| formula | symmetry | functional | computed band gap [eV] |
|---|---|---|---|
| I3Na7O2 | I4/mmm, No. 139 | HSE06 | 3.56 |